DFT results

| crystal | space group | system | method | remark | result |
|---|---|---|---|---|---|
| Ba3FeWN5 | P-1 | - | r²SCAN | - | density 5.89 g/cm³; signed distance to the hull of all other phases (positive above) 12 meV atom⁻¹; cohesive energy E$_c$ 5.20 eV/atom |
| monoclinic Ag$_2$Cl$_7$Sc | C2/m, monoclinic | - | r2SCAN+rVV10 | - | calculated band gap E$_g$ 0.54 eV |
| monoclinic Cu$_2$GeO$_5$ | C2/c, monoclinic | - | r²SCAN | - | density 6.02 g/cm³; signed distance to the hull of all other phases (positive above) 110 meV atom⁻¹; cohesive energy E$_c$ 4.20 eV/atom |
| tetragonal Ca$_2$CoN$_2$Ni | P4$_2$/mnm, tetragonal | double counting: fixed, bands: pbesol, kelvin: 600 | PBEsol+DMFT at 600 K with a fixed double counting, paramagnetic | - | band gap of the paramagnetic state from DMFT 0.0 eV; maximum persistent local magnetic moment along one axis in the paramagnetic state (DMFT) 1.48 μB; largest DMFT instantaneous local moment m$_{inst}$ along the spin quantisation axis 1.80 μB |
| Pr2Co2In | I41/amd | - | r²SCAN | - | ΔE$_f$ -0.22 eV/atom |
| monoclinic F$_5$InMg | C2/c, monoclinic | - | r²SCAN | - | volume per atom 13.1 Å³ per atom |
| cubic Nb$_3$Ni | Pm$\bar{3}$n, cubic | - | r²SCAN | - | volume per atom 16.3 Å³ per atom |
| orthorhombic Al$_2$FeTa | Pnma, orthorhombic | - | r²SCAN | - | largest atom-resolved magnetic moment 2.02 μB; volume magnetization μ$_{0M}$ 0.00 T; absolute spin polarisation at the Fermi level 0.00 %; ferromagnetic stabilization energy relative to the lowest competing magnetic order -29 meV per magnetic atom |
| MnAuSi2 | P21/m | - | r²SCAN | - | net spin moment 0.00 μB per atom |
| triclinic AgGa$_3$Y$_4$ | P$\bar{1}$, triclinic | - | r²SCAN | - | ΔE$_f$ -0.64 eV/atom |
| V4SiO9 | Pc | - | r2SCAN+U | - | max. AM spin splitting 0.03 eV; avg. altermagnetic splitting ΔE$_{avg}$ 0.004 eV; altermagnetic (AM) stabilisation energy ΔE = min(E$_{non}$-AM) − min(E$_{AM}$) 0.0 meV per magnetic atom |
| trigonal BY$_3$ | P$\bar{3}$1m, trigonal | - | r²SCAN | the magnetic order is undecided | largest atom-resolved magnetic moment 0.35 μB; volume magnetization μ$_{0M}$ 0.00 T; absolute spin polarisation at the Fermi level 0.00 %; ferromagnetic stabilization energy relative to the lowest competing magnetic order -5 meV per magnetic atom |
| monoclinic Cr$_2$Cu$_5$Ga$_3$ | P2$_1$/m, monoclinic | - | r²SCAN | - | density 8.08 g/cm³; signed distance to the hull of all other phases (positive above) 22 meV atom⁻¹; cohesive energy E$_c$ 3.58 eV/atom; Fermi-level density of states 0.31 per eV per atom |
| triclinic La$_2$MoO$_6$ | P$\bar{1}$, triclinic | - | r²SCAN | - | ΔE$_f$ -2.89 eV/atom |
| rhombohedral AlGeNi$_4$O$_8$ | R3m, rhombohedral | - | r2SCAN+U | - | largest atom-resolved magnetic moment 1.87 μB; volume magnetization μ$_{0M}$ 0.26 T; ferromagnetic stabilization energy relative to the lowest competing magnetic order -98 meV per magnetic atom |
| tetragonal CoO$_4$Te | I4$_1$md, tetragonal | - | r2SCAN+U | - | shear modulus G 79 GPa; Young's modulus 205 GPa |
| orthorhombic MgO$_6$PdV$_2$ | Amm2, orthorhombic | - | r2SCAN+U | the magnetic order is undecided | largest atom-resolved magnetic moment 0.74 μB; volume magnetization μ$_{0M}$ 0.16 T; ferromagnetic stabilization energy relative to the lowest competing magnetic order 0.0 meV per magnetic atom |
| rhombohedral CaF$_{12}$Si$_2$Sr | R$\bar{3}$, rhombohedral | - | r²SCAN | - | ΔE$_f$ -3.77 eV/atom |
| tetragonal CCoLu | P4$_2$/mmc, tetragonal | - | r²SCAN | - | largest atom-resolved magnetic moment 1.31 μB; volume magnetization μ$_{0M}$ 0.00 T; absolute spin polarisation at the Fermi level 0.00 %; ferromagnetic stabilization energy relative to the lowest competing magnetic order -55 meV per magnetic atom |
| hexagonal K$_7$P$_3$ | P6$_3$/mmc, hexagonal | - | HSE | - | calculated smallest direct gap 0.55 eV |
| orthorhombic HgLi$_2$SnTe$_4$ | Pmn2$_1$, orthorhombic | - | HSE06 with spin-orbit coupling | - | HSE06+SOC band gap 1.12 eV; VBM spin splitting (HSE06) 0.000 meV; HSE06 linear spin-splitting constant α$_{VBM}$ 0.11 eV Å; relative weight of the Rashba component in the HSE06 valence-band-edge spin texture 93 %; HSE06 VB-edge uniaxial spin fraction 75 %; HSE06 overall share of valence-band-edge spins along a single axis 63 % |
| orthorhombic Ge$_2$NbTi$_3$ | Pmc2$_1$, orthorhombic | - | r²SCAN | - | ΔE$_f$ -0.62 eV/atom |
| monoclinic Ca$_3$N$_2$ (calcium nitride) | C2/m, monoclinic | - | DD-RSH-CAM | - | calculated DD-RSH-CAM direct–fundamental gap difference E$_g$,dir − E$_g$ 0.06 eV |
| trigonal Ga$_4$Li$_3$Pd$_2$ | P$\bar{3}$m1, trigonal | - | r2SCAN+DMFT at 600 K with a fixed double counting | - | minimum of the magnetic-ion character at the VBM and at the CBM (DMFT, 0 if gapless or if the gap is set by a wide band) 0.00 % |